First-principles data

| Compound | Symmetry | Case | Method | Density of states N(E) averaged over approximately EF ± 0.4 eV [states/eV per atom] |
|---|---|---|---|---|
| Sc4Ga3Ge | #25 | - | BEEF-vdW | 0.742 |
| In9Ga2Sn | #47 | neutral vacancy on the In sublattice (site 6 of 6), supercell size: 24 atoms | DFT (LDA) | 0.468 |
| 1T-hafnium(IV) telluride | - | - | r²SCAN+SOC | 0.225 |
| Au2In3 | #164 | Ag at the Au position, dopant: Ag, 25% | vdW-DF-cx | 0.368 |